Simulation summary

Within HSE06@PBE, the (010) surface of AgInS₂ (AIS) (space group Pna2₁) (slab thickness = 8.2 Å) is found to have an E_vac − E_CBM of 4.35 eV.

A sheet of Si2AsP (space group Cm) (1 layer) was studied in HSE06@PBE (remark: doubtful), where its E_vac − E_CBM equals 3.57 eV.

Within PW91, the chalcopyrite cadmium germanium arsenide(110) surface (slab thickness = 4.2 Å) is found to have an E_vac − E_CBM of 4.25 eV.

Within DFT (r2SCAN), the (11-20) surface of InAlPAs (space group R3m) (10.3 Å film) is found to have an E_vac − E_CBM of 4.22 eV.